Calculated properties

YAu2Zn (R-3m) was studied in r2SCAN, where its V_zz at the Au nucleus equals 15.6 ×10²¹ V/m², its (V_xx − V_yy)/V_zz at the Au site equals 0.00, its unsigned quadrupole coupling constant (QCC) of Au equals 207 MHz and its frequency of the uppermost Au NQR line equals 103 MHz.

Within r2SCAN, trigonal Cs3AgMn2Br9 (P-3m1) is found to have a D_sw of 386 meV Å² and an exchange stiffness A of 3.0 pJ/m.

Within r²SCAN + SOC, CB electrons in tetragonal ZrCuSiAs (P4/nmm) (remark: The undoped crystal's own electrons and holes change the coefficient by 10 μV/K or more up to 10²¹ per cm³ at 300 K, up to 10²¹ at 600 K and up to 10²¹ at 900 K, and the second set's often at heavier doping and lower temperature too. Those values hang on the overlap, and on giving electrons and holes the same relaxation time. r2SCAN can close a real gap. HSE06 gives these bands no gap) is found to have a thermoelectric power (TEP) at 300 K with doping of 1e+18 per cubic centimetre of -6 μV/K, a thermoelectric power (TEP) at 300 K with doping of 1e+19 per cubic centimetre of -6 μV/K, a thermoelectric power (TEP) at 300 K with doping of 1e+20 per cubic centimetre of -6 μV/K and a thermoelectric power (TEP) at 300 K with doping of 1e+21 per cubic centimetre of -2 μV/K.

tetragonal NbRh2Pt (P4/mmm) was studied in r2SCAN, where its V_zz at the Pt nucleus equals -4.89 ×10²¹ V/m² and its (V_xx − V_yy)/V_zz at the Pt site equals 0.00.

HgGaAlSe2S2 (C2) was studied in r²SCAN+rVV10, where its V_zz at the Hg nucleus equals -6.97 ×10²¹ V/m², its (V_xx − V_yy)/V_zz at the Hg site equals 0.77, its unsigned quadrupole coupling constant (QCC) of Hg equals 65.2 MHz and its frequency of the uppermost Hg NQR line equals 35.7 MHz.

monoclinic YAuSi3 (P2/m) was studied in r2SCAN, where its V_zz at the Au nucleus equals -17.8 ×10²¹ V/m², its (V_xx − V_yy)/V_zz at the Au site equals 0.09, its unsigned quadrupole coupling constant (QCC) of Au equals 236 MHz and its frequency of the uppermost Au NQR line equals 118 MHz.

Within r2SCAN, tetragonal TaNb3Mn4 (P4/mmm) is found to have an E_hull of 47 meV atom⁻¹.

Ti3V3Pt2 (Pmm2) was studied in r²SCAN + SOC, where its magneto-crystalline anisotropy energy density K_MCA equals 1.05 MJ/m³ and its E_MCA equals 0.77 meV per magnetic atom.

tetragonal Zr2RuPtSb2 (I-42d) was studied in r2SCAN, where its electron Fröhlich coupling constant equals 0.487, its electron polaron stabilization energy equals 14 meV and its e⁻ polaron eff. mass equals 1.3 m_e.

Within G0W0@HSE06, tetragonal scheelite BiVO4 (I4_1/a) (with r2SCAN cell and atomic positions) is found to have a calculated E_g (direct) of 3.59 eV.

tetragonal Mg3FePd12 (P4/mmm) was studied in r²SCAN + SOC, where its magneto-crystalline anisotropy energy density K_MCA equals -0.20 MJ/m³ and its E_MCA equals -0.30 meV per magnetic atom.

L21 Rh2NiSn was studied in r2SCAN, where its ΔE_f equals -0.3 eV atom⁻¹.

monoclinic Cu2PtGa (P2_1/m) was studied in r2SCAN, where its V_zz at the Pt nucleus equals -7.17 ×10²¹ V/m² and its (V_xx − V_yy)/V_zz at the Pt site equals 0.54.

monoclinic CaCuO2 (P2_1/m) was studied in r²SCAN shifted to the HSE06 gap, where its V_d equals 6.9.

Within r²SCAN shifted to the HSE06 gap, monoclinic K3Ca(PO4)2 (C2/m) is found to have a linear absorption coefficient (direct transitions, 589 nm) of 19 per μm.

Within r2SCAN, tetragonal LiCoAs (P4/nmm) is found to have a ħω of the lowest plasmon of 17.29 eV.

Within r²SCAN with HSE06 band edges, a W antisite on the As site (WAs) in orthorhombic NaW2O5(AsO4) (P2_12_12_1) (at the allowed chemical potentials that minimize its formation energy) (remark: further charges may be stable) is found to have a defect formation energy at mid-gap of -0.27 eV.

triclinic C13H5Cl4N2S (P-1) was studied in r²SCAN+rVV10, where its V/N equals 13 Å^3/atom.

HfPt2Cu (P4/mmm) was studied in r2SCAN, where its V_zz at the Hf nucleus equals 9.15 ×10²¹ V/m², its unsigned quadrupole coupling constant (QCC) of Hf equals 745 MHz, its frequency of the uppermost Hf NQR line equals 160 MHz, its V_zz at the Pt nucleus equals -19.2 ×10²¹ V/m² and its (V_xx − V_yy)/V_zz at the Pt site equals 0.00.

NaV2Cl8 (C2/m) was studied in r2SCAN, where its D_sw equals 114 meV Å² and its exchange stiffness A equals 0.44 pJ/m.

Within r2SCAN, the 197Au Mössbauer spectrum of YAu3F12 (R-3c) is found to have a Mössbauer quadrupole splitting of gold of -2.20 mm/s, a V_zz at the Au nucleus of -20.7 ×10²¹ V/m² and a (V_xx − V_yy)/V_zz at the Au site of 0.14.

monoclinic Pb2HgO2I2 (C2/m) was studied in r²SCAN+rVV10, where its O c-axis RMS displacement at 298 K equals 0.112 Å and its I c-axis RMS displacement at 298 K equals 0.134 Å.

A neutral Ca vacancy (VCa) in rhombohedral LiCa3OsO6 (R-3c) (in the calcium-rich limit) was studied in r2SCAN, where its ΔE_f without atomic relaxation equals 7.97 eV.

O vacancy in CaP4O11 (Cmce) (site 16g at 0.13 0.15 0.6) was studied in r²SCAN with HSE06 band edges (remark: further charges may be stable), where its zero-phonon energy for electron capture at a centre of charge +2 equals 5.64 eV.